Calculated properties

PW91 run on Ta2O5 (100) (Cmmm), 9.7 Å film finished: electron affinity = 4.20 eV [expt.: Ta2O5 (phase not stated): electron affinity = 3.3 eV]
DFT (PBEsol) run on HfWO4 (010) (Cmmm), 10.4 Å film (remark: doubtful: the run may have ended in a false, metastable or unconverged electronic or spin state) finished: work function = 3.51 eV
DFT (PBEsol) run on ZnCd4S4Te (I-4m2) finished: density = 5.085 g/cm³, mean distance to the nearest neighbour = 2.506 Å, lattice constant a = 4.143 Å, lattice constant c = 29.33 Å, mean distance from Zn to its 4 nearest neighbours = 2.377 Å, mean distance from Cd to its 4 nearest neighbours = 2.585 Å
DFT (PBE) run on orthorhombic TiNiSi (100), 12.3 Å film finished: surface energy = 2.66 J/m²
DFT (PBE) run on Ga2AlN3 (P3m1), neutral Ga vacancy (site 1 of 2), 24-atom cell, from the pure elements finished: formation energy = 6.92 eV
RPBE run on ordered Cd0.5Zn0.5S (11-20) (P3m1), 5.9 Å film finished: electron affinity = 3.60 eV
DFT (PBE) run on ordered CdS0.75Se0.25 (P3m1), substitutional Au impurity at the Cd site (site 4 of 4), 25% Au (remark: doubtful) finished: net spin moment of the cell = 0.104 μB, largest spin moment on one atom = 0.058 μB
DFT-LDA run on Hf2ZrTiO8 (I-42m), neutral interstitial O, 24-atom cell finished: calculated widest gap near the Fermi level = 2.982 eV, calculated gap between filled and empty levels = 2.982 eV
PBE+D3(BJ) run on BiSbI6 (R3), 2D sheet, 1 layer finished: cleavage energy = 0.21 J/m²
DFT (PBEsol) run on TaZrCu (100) (I4mm), 5.8 Å film finished: mean distance to the nearest neighbour = 2.639 Å, distance between the film's outermost nuclei = 4.544 Å, shortest distance between two atoms = 2.441 Å
DFT (PBEsol) run on CoNi5Cu2 (Pm) finished: volume = 10.6 Å³ per atom
DFT (PBEsol) run on LiAgTa2O6 (R3), substitutional Mo impurity at the Ta site (site 1 of 2), 1 in 8 finished: substitution energy = 3.74 eV